DFT results

Formula  Symmetry  System  Method  Remark  E_em for hole capture at q = -2 (vertical, if radiative) [eV]
monoclinic HfO2  P21/c  vanadium (V, which isn't a vacancy) on Hf's site, net spin 2 μB at charge -1 and 3 μB at charge -2  r2SCAN meta-GGA  the host also self-traps holes; such energies were too low in their lab check  2.94